According to GGA-PBEsol, the (001) surface of Ta2TiO6 (P42/mnm) (4.4 Å film) has a magnetic moment per atom of 0.00 μB per atom.
At the r²SCAN level, Nb2SiC (No. 194) shows an a of 3.233 Å, a lattice parameter c of 12.30 Å, a density ρ of 6.738 g/cm³, a mean nearest-neighbour (NN) spacing of 2.324 Å and a mean nearest-neighbour (NN) distance of silicon for a coordination number of 12 of 2.943 Å.
At the LDA level, Al incorporated on the Ge sublattice in stannite ZnCu2GeSe4 (No. 121) (substituted fraction x = 1/4) (remark: doubtful: it includes the strain energy of another functional's geometry) shows a substitutional energy of -1.54 eV.
At the HSE level, the (100) facet of Sc2YN3 (No. 11) (5.6-Å-thick slab) shows a theoretical min. direct gap of 1.205 eV.